added Bi atom in a-Ru₅₀Ti₅₀, relaxed from the largest voids, mean over sites by RPBE on r2SCAN geometries (remark: not checked against measurements; a learned potential made the glass) -> formation energy in the Bi-rich limit (bulk Bi reference) 1.38 eV
non-crystalline Zr₂Al₂O₇, one Kr atom, at one cell's lowest site, centred 1.58 Å from the nearest atom of the undisturbed glass, closest contact Kr to O 2.58 Å by rev-vdW-DF2 on r2SCAN+rVV10 geometries (remark: not checked against measurements; a learned potential made the glass; bonds of the glass change) -> E_sol (vs. free gas, < 0 if bound) 3.10 eV
an extra Co atom in amorphous Na2Si2O5, charge -1, Fermi level at mid-gap, mean over cells' lowest sites by HSE06 on r2SCAN geometries (remark: not checked against measurements; a learned potential made the glass) -> E_sol vs. isolated Co atom 0.75 eV
N₅Ta₄ (space group No. 87), yttrium dopant on a tantalum site (Y_{Ta}) by DFT (r2SCAN) (remark: not checked against measurements) -> Y impurity formation energy, referenced to bulk Y and bulk Ta -0.51 eV
palladium silicide (Pd₂Si) (space group No. 189), osmium dopant on a palladium site (Os_{Pd}), the lowest of the inequivalent sites by DFT (r2SCAN) (remark: not checked against measurements) -> Os impurity formation energy, referenced to bulk Os and bulk Pd 1.52 eV
N₆Ta₅ (space group No. 193), tungsten in an interstitial position (Wᵢ) by PBEsol on r2SCAN geometries (remark: not checked against measurements) -> W defect formation energy (reference: elemental bulk W) 3.23 eV
tantalum diboride (TaB₂) (space group No. 191), gold dopant on a boron site (Au_{B}) by DFT (r2SCAN) (remark: not checked against measurements; the ideal crystal is unstable in this method) -> Au impurity formation energy, referenced to bulk Au and bulk B 4.21 eV
cobalt aluminide (CoAl) (space group No. 221), helium in an interstitial position (Heᵢ), most stable site, He next to 2 Co, He taken from He gas by RPBE on rescaled r2SCAN geometries (remark: not checked against measurements; run without spin, though r2SCAN would give the crystal moments) -> E_sol (no ZPE) 5.63 eV, solution energy including r2SCAN zero-point energy 5.73 eV
platinum (Pt) (space group No. 225), bound vacancy–bromine pair, Br next to 12 Pt, including the vacancy's formation, Br taken from Br2 gas by DFT (r2SCAN) (remark: not checked against measurements; run without spin, though r2SCAN would give the crystal moments) -> E_sol (no ZPE) 2.85 eV, zero-point-corrected energy of solution ΔE_sol 2.87 eV
non-crystalline GeO₂, one HF molecule, at one cell's lowest site, centred 2.44 Å from the nearest atom of the undisturbed glass, closest contact H to O 1.61 Å by PBE0-D3(BJ) on r2SCAN+rVV10 geometries (remark: not checked against measurements; a learned potential made the glass) -> E_sol (vs. free gas, < 0 if bound) -0.50 eV
added Be atom in a-W₂C, relaxed from the largest voids, mean over sites by RPBE on r2SCAN geometries (remark: not checked against measurements; a learned potential made the glass; the glass settled further at some sites) -> formation energy in the Be-rich limit (bulk Be reference) -0.31 eV
titanium diboride (TiB₂) (space group No. 191), chlorine in an interstitial position (Clᵢ), most stable site, Cl next to 1 B and 3 Ti, Cl taken from HCl with release of H2 by RPBE on rescaled r2SCAN geometries (remark: not checked against measurements) -> E_sol (no ZPE) 12.73 eV, solution energy including r2SCAN zero-point energy 12.79 eV
non-crystalline GeS₂, one CO2 molecule, at one cell's lowest site, centred 3.4 Å from the nearest atom of the undisturbed glass, closest contact O to S 3.19 Å by r2SCAN on r2SCAN+rVV10 geometries (remark: not checked against measurements; a learned potential made the glass) -> E_sol (vs. free gas, < 0 if bound) -0.17 eV
copper dialuminide (CuAl₂) (space group No. 140), cadmium dopant on an aluminum site (Cd_{Al}) by RPBE on r2SCAN geometries (remark: not checked against measurements) -> Cd impurity formation energy, referenced to bulk Cd and bulk Al 0.74 eV
rhodium silicide (RhSi) (space group No. 62), manganese dopant on a rhodium site (Mn_{Rh}) by optB86b-vdW on r2SCAN geometries (remark: not checked against measurements) -> Mn impurity formation energy, referenced to bulk Mn and bulk Rh 1.24 eV
titanium disilicide (TiSi₂) (space group No. 63), lanthanum dopant on a titanium site (La_{Ti}), rich limits set by the pure elements or spontaneous vacancies, ignoring other compounds by RPBE on r2SCAN geometries (remark: not checked against measurements) -> heat of solution of bulk lanthanum at the Ti-rich limit 2.76 eV, heat of solution of bulk lanthanum at the Si-rich limit 1.39 eV
added Mo atom in a-La₂Si₂O₇, charge +4, Fermi level at mid-gap, mean over cells' lowest sites by DFT (r2SCAN) (remark: not checked against measurements; a learned potential made the glass) -> formation energy in the Mo-rich limit (bulk Mo reference) 0.18 eV, E_sol vs. isolated Mo atom -5.44 eV
titanium carbide (TiC) (space group No. 225), rhodium dopant on a carbon site (Rh_{C}) by DFT (r2SCAN) (remark: not checked against measurements) -> solution energy of Rh relative to bulk Rh and diamond 5.08 eV
Mo3Si (space group Pm-3n), interstitial Br, most stable site, Br next to 1 Si and 3 Mo, host Si displaced off the lattice sites, Br taken from HBr with release of H2 by PBEsol on rescaled r2SCAN geometries (remark: not checked against measurements; the small cell strains the interstitial, raising its energy) -> E_sol (no ZPE) 9.99 eV, solution energy including r2SCAN zero-point energy 10.01 eV
tantalum disilicide (TaSi₂) (space group No. 180), lanthanum dopant on a tantalum site (La_{Ta}), rich limits set by the pure elements or spontaneous vacancies, ignoring other compounds by DFT (r2SCAN) (remark: not checked against measurements) -> heat of solution of bulk lanthanum at the Ta-rich limit 4.45 eV, heat of solution of bulk lanthanum at the Si-rich limit 3.08 eV
PtAl2 (space group Fm-3m), Au on Pt's site by optB86b-vdW on r2SCAN geometries (remark: not checked against measurements) -> Au impurity formation energy, referenced to bulk Au and bulk Pt 1.25 eV
dinickel silicide (Ni₂Si) (space group No. 62), aluminum dopant on a silicon site (Al_{Si}), rich limits set by the pure elements or spontaneous vacancies, ignoring other compounds by optB86b-vdW on r2SCAN geometries (remark: not checked against measurements) -> heat of solution of bulk aluminum at the Ni-rich limit -1.68 eV, heat of solution of bulk aluminum at the Si-rich limit -0.07 eV
molybdenum phosphide (MoP) (space group No. 187), beryllium dopant on a molybdenum site (Be_{Mo}) by optB86b-vdW on r2SCAN geometries (remark: not checked against measurements) -> Be impurity formation energy, referenced to bulk Be and bulk Mo 2.63 eV
Ga-atom interstitial in amorphous SiCN:H film material with hydrogen concentration of 21 at.%, charge +2, Fermi level at mid-gap, mean over cells' lowest sites by HSE06 on r2SCAN geometries (remark: not checked against measurements; the glass is a bond-switching model; the guest binds to a flaw of the glass in some cells; the glass settled further in some cells) -> E_sol vs. isolated Ga atom -0.95 eV